{"formula": "the reaction ScHI2* + H* → ScI2* + H2* on Al/Sc-terminated Al3Sc(111)", "xc": "optB88-vdW//rev-vdW-DF2", "remark": "this method puts whole depositions too far uphill", "reaction energy (each species adsorbed separately) [eV]": 0.55}
{"formula": "cyclo[CH(O)CHCHCHCH]* + O* → cyclo[CCHCH(O)CHCH]* + OH* on Ru(101̄1)", "xc": "optB88-vdW//rev-vdW-DF2", "remark": "not checked against measurements", "reaction energy (each species adsorbed separately) [eV]": 0.61}